With ωB97M-V//ωB97X-D3(BJ), we obtain for the gas-phase dissociative electron attachment e⁻ + TeCl(OtBu) → TeCl + OtBu⁻ (remark: not checked against measurements) a thermochemical threshold Eth(0 K) of 0.49 eV.
Calculations on the gas-phase dissociative ionization e⁻ + MgH(NMe2) → MgH + NMe2⁺ (rearranged) + 2 e⁻ with CCSD(T)//ωB97X-D3(BJ) (remark: not checked against measurements) yield a thermochemical threshold Eth(0 K) of 8.75 eV.